r²SCAN ΔSCF on r²SCAN+rVV10 geometries predicts that a surface W atom (bonded to 10 W, and to C and Al of the adsorbate; 0.1 Å above the adsorbate-free surface's top heavy atom) beside intact adsorbed AlMe2Cl on clean W(110) surface (at a coverage of 0.88/nm²) (remark: its lab check passed, but had no case like this; at best metastable, as a reacted form is lower) has a BE(W 4f7/2) relative to the Fermi edge with single-line experimental calibration of 31.31 eV, a W 4f7/2 binding energy shift relative to the substrate peak of -0.08 eV, a W 4f7/2 core-level shift excluding final-state screening, relative to the same line of the substrate of 0.07 eV and a final-state contribution to the W 4f7/2 core-level shift relative to the substrate peak of -0.15 eV.